Calculated properties

Q: What does r2SCAN give for La2MgGeO6 in R-3?
A: The average net Bader charge per La atom is 2.15 e, the average net Bader charge per Mg atom is 1.76 e, the average net Bader charge per Ge atom is 2.53 e and the average net Bader charge per O atom is -1.43 e.

Task: estimate the r2SCAN+U result for Co₂MgF₆ in R3.
Answer: average net Bader charge per Mg atom 1.80 e, average net Bader charge per Co atom 1.55 e and average net Bader charge per F atom -0.81 e

Q: What does r2SCAN give for Sc3Mg3In2 in Pmmm?
A: The average net Bader charge per Sc atom is 1.12 e, the average net Bader charge per Mg atom is 0.63 e and the average net Bader charge per In atom is -2.62 e.

Q: What does r2SCAN give for AuNiNb in P6̄m2?
A: The average net Bader charge per Nb atom is 1.18 e, the average net Bader charge per Ni atom is -0.27 e and the average net Bader charge per Au atom is -0.90 e.

Q: What does r2SCAN give for InScBi₂O₆ in R3?
A: The average net Bader charge per Bi atom is 1.91 e, the average net Bader charge per Sc atom is 2.10 e, the average net Bader charge per In atom is 1.95 e and the average net Bader charge per O atom is -1.31 e.

Task: estimate the r2SCAN+U result for La2FeAlO6 in R-3.
Answer: average net Bader charge per La atom 2.15 e, average net Bader charge per Fe atom 1.91 e, average net Bader charge per Al atom 2.59 e and average net Bader charge per O atom -1.47 e

Task: estimate the r2SCAN result for CoNi12Rh3 in P4/mmm.
Answer: average net Bader charge per Co atom 0.23 e, average net Bader charge per Ni atom 0.06 e and average net Bader charge per Rh atom -0.33 e

Task: estimate the r2SCAN result for FeCo₃Se₄ in Cm.
Answer: average net Bader charge per Co atom 0.67 e, average net Bader charge per Fe atom 0.81 e and average net Bader charge per Se atom -0.70 e

Q: What does r2SCAN give for AgPdTi in I4mm?
A: The average net Bader charge per Ti atom is 1.51 e, the average net Bader charge per Pd atom is -0.94 e and the average net Bader charge per Ag atom is -0.57 e.

Task: estimate the r2SCAN result for Li3Pb2US6 in C2/m.
Answer: average net Bader charge per Li atom 0.91 e, average net Bader charge per Pb atom 1.09 e, average net Bader charge per U atom 2.16 e and average net Bader charge per S atom -1.18 e

Task: estimate the r2SCAN+rVV10 result for P₄N₃Cl₁₁ in R3.
Answer: average net Bader charge per P atom 3.20 e, average net Bader charge per N atom -2.12 e and average net Bader charge per Cl atom -0.58 e

Q: What does r2SCAN give for TaSrON₂ in C2/m?
A: The average net Bader charge per Sr atom is 1.57 e, the average net Bader charge per Ta atom is 2.60 e, the average net Bader charge per O atom is -1.33 e and the average net Bader charge per N atom is -1.42 e.